Simulation summary

At the rev-vdW-DF2 level, the RuH₂(PF₃)₄* → RuH(PF₃)₄* + H* step on ruthenium/silicon-terminated CsCl-type RuSi(110) shows a Ru-H bond length in the transition state (breaking bond) of 2.68 Å, an imaginary frequency of the transition state (magnitude, rigid slab) of 142 cm-1, a net Bader charge on the adsorbate in the activated complex of -0.18 e and a zero-point energy contribution to the forward activation barrier of -0.02 eV. According to rev-vdW-DF2, the elementary step RuH₂(PF₃)₄(ads) + H(ads) → RuH(PF₃)₄(ads) + H₂(ads) on the Al-terminated (100) surface of RuAl has a Ru-H bond length in the transition state (breaking bond) of 1.73 Å, a H···H distance in the TS, forming bond of 1.40 Å, an imaginary frequency of the transition state (magnitude, rigid slab) of 47 cm-1, a net Bader charge on the adsorbate in the activated complex of -1.09 e and a zero-point energy contribution to the forward activation barrier of -0.05 eV. At the rev-vdW-DF2 level, RuH₂(PF₃)* → RuH(PF₃)* + H* on Ru(0001) (remark: the barrier may be too low, as DFT didn't follow the whole path) shows a Ru-H bond length in the transition state (breaking bond) of 2.53 Å, an imaginary frequency of the transition state (magnitude, rigid slab) of 269 cm-1, a net Bader charge on the adsorbate in the activated complex of -0.36 e and a zero-point energy contribution to the forward activation barrier of -0.01 eV.